DFT results

## KZn6S6Cl (space group No. 31)
r2SCAN+rVV10 results
formation energy: -1.11 eV per atom

## Ti3N2 (space group No. 71)
r2SCAN results
theoretical density: 5.03 g cm⁻³
energy relative to the most stable decomposition products: 4 meV atom⁻¹
cohesive energy (E_coh): 6.40 eV per atom
electronic density of states at the Fermi level N(EF): 0.46 per eV per atom

## Th2CdZnAs2N2 (space group No. 129)
r2SCAN+rVV10 results
bulk modulus B: 84 GPa

## Cu3Sn (10-10) surface (space group No. 194)
r2SCAN+rVV10 results
E_vac − EF: 4.55 eV

## Ti2CuHg2 (space group No. 139)
r2SCAN+rVV10 results
formation energy: -0.07 eV per atom

## Na3Y3HgO7 (space group No. 146)
HSE06 results
calculated band gap: 3.57 eV

## ScTa3C3 (100) surface (space group No. 214)
PBEsol results
E_vac − EF: 3.91 eV

## Ta3RhGe2C (space group Fd-3m)
r2SCAN results
volume: 14.2 Å³/atom

## LaIr4Hg (space group F-43m), no spin
r2SCAN results
volume: 18.2 Å³/atom

## ZnBe3Se4 (space group No. 38)
HSE06 results
Nv*K* for holes (HSE06): 1.2
smallest eigenvalue of the HSE06 hole effective mass tensor: 0.26 m₀
HSE06 hole effective mass along the heaviest direction: 1.49 m₀
minimum vertical separation between the two highest valence bands near the VBM (HSE06): 0.07 eV
assured Nv*K* for holes (HSE06): 1.2
assured DOS mass md* for holes from HSE06: 0.56 m₀

## TlAg15Mg8Ge8Se32 (space group No. 81)
HSE06 results
total magnetic moment per atom: 0.00 Bohr magnetons per atom

## Cs2RbAl2AsSe3 (101) surface (space group No. 62)
r2SCAN+rVV10 results
ionization energy (IE) calculated with a semilocal XC functional: 2.63 eV
CBM depth below vacuum (semi-local functional): 0.72 eV

## ThNH (space group No. 166)
HSE06 results
calculated band gap: 2.67 eV

## La2OTe2 (space group No. 14)
r2SCAN results
shear modulus G: 17 GPa
E: 46 GPa

## Ba4Sb2O (space group I4mm), start: r²SCAN
GW (G0W0 from r2SCAN) results
calculated band gap: 1.56 eV

## LaTl7 (space group Fm-3m)
r2SCAN results
theoretical density: 11.06 g cm⁻³
energy relative to the most stable decomposition products: 31 meV atom⁻¹
cohesive energy (E_coh): 2.50 eV per atom
electronic density of states at the Fermi level N(EF): 0.51 per eV per atom

## AgCuBeSiTe4 (space group I-4)
HSE06+D3 results
volume: 25.2 Å³/atom

## Ni2AlTaO6 (space group No. 146)
r2SCAN+U results
volume: 10.1 Å³/atom

## Ce7Y2Pt2Pa2O24 (space group Immm)
r2SCAN results
volume: 13.1 Å³/atom

## Os3Ga2Ge3 (001) surface (space group No. 118)
r2SCAN results
surface energy σ: 2.09 J m-2

## Cu3ZnRuIr3Te16 (space group No. 148)
r2SCAN+rVV10 results
total magnetic moment per atom: 0.00 Bohr magnetons per atom

## BaOs4Al4 (space group No. 129)
r2SCAN results
bulk modulus B: 65 GPa

## Cu2MoO5 (space group C2/m)
HSE06 results
formation energy: -1.32 eV per atom

## PbLu6Bi9Te24 (space group No. 8)
r2SCAN+rVV10 results
volume: 34.2 Å³/atom